DFT results

TiNbVO6 (No. 8)
functional: derived from displacements and Berry phases for the dielectric response (r²SCAN)
mean frequency of the polar vibrations: 46 cm⁻¹

VSbO3 (Pnma)
functional: derived from displacements and Berry phases for the dielectric response (r²SCAN+U)
mean frequency of the polar vibrations: 165 cm⁻¹

LaGdCuTiO6 (P-1)
functional: derived from displacements and Berry phases for the dielectric response (r²SCAN+U)
mean frequency of the polar vibrations: 169 cm⁻¹

Gd2CuO4 (I4/mmm)
functional: derived from displacements and Berry phases for the dielectric response (r²SCAN+U)
mean frequency of the polar vibrations: 178 cm⁻¹

Ca3Mn2W2O12 (No. 1)
functional: derived from displacements and Berry phases for the dielectric response (r²SCAN+U)
mean frequency of the polar vibrations: 228 cm⁻¹

NiTa2O6 (No. 150)
functional: derived from displacements and Berry phases for the dielectric response (r²SCAN+U)
mean frequency of the polar vibrations: 152 cm⁻¹

Li2VHO2 (P-3m1)
functional: derived from displacements and Berry phases for the dielectric response (r²SCAN)
mean frequency of the polar vibrations: 335 cm⁻¹

A-type Gd2O3
functional: derived from displacements and Berry phases for the dielectric response (r²SCAN)
mean frequency of the polar vibrations: 223 cm⁻¹

Gd9Ti6TaO28 (P1)
functional: derived from displacements and Berry phases for the dielectric response (r²SCAN)
mean frequency of the polar vibrations: 64 cm⁻¹

Fe9O10 (No. 2)
functional: derived from displacements and Berry phases for the dielectric response (r²SCAN+U)
mean frequency of the polar vibrations: 295 cm⁻¹

MnV5O12 (P1)
functional: derived from displacements and Berry phases for the dielectric response (r²SCAN+U)
mean frequency of the polar vibrations: 93 cm⁻¹

Gd3ScO6 (No. 14)
functional: derived from displacements and Berry phases for the dielectric response (r²SCAN)
mean frequency of the polar vibrations: 71 cm⁻¹